a free-standing (111) film of 6 cation layers cut from polar orthorhombic (Pca21) ZrO2, polar axis c, with 1 × (OH⁻ added on the positive face and H⁺ added on the negative face), doped with 1 Ge for Zr per 46 Å² cell, dopants in the outermost cation layer at the polarization's negative face | PBEsol on r2SCAN+rVV10 geometries (remark: not checked against measurements; includes a lasting rearrangement of the host) | Ge dissolution energy from rutile-phase GeO2, with monoclinic ZrO2 as by-product 0.520 eV per Ge